GaAl2Sb3 [P3m1], Si substituting for Sb (next to 1 Al and 3 Ga), 1 in 12 | PBE+D3(BJ) | energy of substitution: 0.9 eV
Cr3Si-type Mo₃Os, point defect Fe_{Os}, site fraction 1/8 | DFT-PBEsol | cell length a: 4.932 Å | ⟨d_NN⟩ (dopant site, 12-fold coordination): 2.729 Å | change in cell volume per atom: -0.641 %
WHfS₂Te₂ [P6̄m2], point defect V_{Hf}×, 24-atom host supercell | DFT-PBE (remark: doubtful) | mean density of states in a window of roughly ±0.4 eV centred on E_F: 0.340 states/eV per atom
cotunnite-type CaH₂ (010) surface, 5.3 Å thick film | DFT-PBE (remark: doubtful: it includes the strain energy of another functional's geometry) | γ_surf: 0.7 J m⁻²
ordered Zr₀.₅Hf₀.₅O₂ (100) surface [I4̄m2], 8.1 Å thick film | DFT-PBE | average nearest-neighbor distance: 2.002 Å | height difference between the highest and lowest nuclei in the film: 6.290 Å | smallest interatomic separation: 1.942 Å
stishovite (SiO2) [P42/mnm], neutral O vacancy, 24-atom cell, Si-rich | RPBE (remark: doubtful: it includes the strain energy of another functional's geometry) | formation enthalpy: 2.2 eV
rock salt ZrN (110) surface [Fm3̄m], 9.8 Å thick film | DFT-PBE | WF: 2.8 eV; vs experimental value: ZrN (Fm-3m): work function 3.9 eV
AuIn2Sb2 [P2/c], (001) surface, 5.7 Å film | DFT-r2SCAN (remark: doubtful: it includes the strain energy of another functional's geometry) | γ_surf: 0.3 J m⁻²